First-principles data

With r²SCAN+rVV10, we obtain for tetragonal RuCo2Ni in P4/mmm (remark: doubtful: it includes the strain energy of another functional's geometry) an energy of formation of 0.10 eV/atom.

Calculations on Ga on the Al site (GaAl) (site 2 of 3) in tetragonal Ti4TaAl5 in P4/mmm (site fraction 1/20) with r²SCAN-L yield a density of states within about 0.4 eV of the Fermi level of 0.776 states/eV per atom.

With DFT-PBEsol, we obtain for a neutral As vacancy (6-fold site) in BaSrZnAs2 in Cmc21 (30-atom cell, from the pure elements) a defect formation energy of 2.89 eV.

With DFT (r2SCAN), we obtain for Au on the In site (AuIn) in rhombohedral InGaZnO4 (indium gallium zinc oxide) in R3m (site fraction 1/4) a net spin moment of the cell of 2 μB and a largest spin moment on one atom of 0.903 μB.